First-principles data

formula  space group  case  theory  remark  result  measured
Ge2Sc  #63  (001) face, 5.7-Å-thick slab  r²SCAN  -  DOS within ~0.2 eV of E_F 0.519 states/eV per atom  -
As2S2Se2Sr  #1  -  PBEsol  -  G_VRH 7.68 GPa; VRH Young's modulus 20.56 GPa; frequency of the highest optical mode at Γ in the computed cell 367.4 1/cm; mixing energy relative to SrAs2S4 and SrAs2Se4 in the P1 structure -3.709 meV per atom; polycrystalline Poisson's ratio ν (Hill average) 0.339; polycrystalline longitudinal sound velocity 2.774 km s⁻¹  -
SZn  #156  point defect Ir(Zn) (site 1 of 8), 3.12% Ir-doped  TASK  doubtful: the moment doesn't fit the electron count, so bands are partly filled on this k-mesh  calculated largest gap near E_F 1.278 eV; calculated electronic gap between occupied and empty levels 0.000 eV  undoped SZn (sphalerite, F-43m): band gap = 3.6 eV
millerite (NiS)  R3m  (11-20) surface, 18.8 Å film  PBEsol  -  surface energy per unit area 0.8 J/m²  -